silicon (Si), pair made of an aluminum substitutional and iron in an interstitial position, charge 0, spin 3/2, about Cs symmetry, nucleus: Si with 3 Si at 2.35 to 2.36 Å, 1 Al at 2.49 Å and 1 Fe at 2.68 Å, 2.68 Å from the atom with the most spin | PBEsol on HSE06 geometries (remark: the isotropic part lacks core polarization) | Fermi-contact hyperfine coupling a for silicon-29: -11.7 MHz | anisotropic HF interaction constant b for ²⁹Si (defined by A∥ = a + 2b): -2.98 MHz